Simulation summary

We ran HSEsol on Y3Fe5O12 (Ia-3d) and found that its theoretical band-gap energy is 3.07 eV. Measurements on it find a band gap of 2.8 eV. When LuNiSi3 (Cmmm) is calculated with DFT (r2SCAN), the E<sub>form</sub> is -0.67 eV/atom. When NiWO4 (P2/c) is calculated with r2SCANh, the theoretical band-gap energy is 3.57 eV. In the lab, it shows a band gap of 2.97 eV (wolframite). We ran r2SCAN+D4 on Sr<sub>2</sub>YNbO<sub>6</sub> (No. 14) and found that its E<sub>form</sub> is -3.44 eV/atom.